Calculated properties

| formula | symmetry | system | method | remark | e²qQ/h of ²⁷Al [MHz] | integrated spin magnetization in the atom's Voronoi volume [electrons] |
|---|---|---|---|---|---|---|
| wurtzite AlN | - | O_N-O_N associate, charge -1, spin 1/2, about C1 symmetry, nucleus: Al with 4 N at 1.85 to 1.90 Å, 5.32 Å from the atom with the most spin | PBEsol on HSE06 geometries | this charge is never the stable one | -2.97 | 0.010 |
| theta-Al2O3 | C2/m | Si on Al's site next to Si on Al's site, charge +1, spin 1/2, on the Al site with 4 O at a mean 1.77 Å and the Al site with 4 O at a mean 1.77 Å, about Cs symmetry, nucleus: Al with 6 O at 1.86 to 2.06 Å, 3.43 Å from the atom with the most spin, mean of 2 alike | DD-PBE0 on HSE06 geometries | this charge is never the stable one | 3.76 | 0.006 |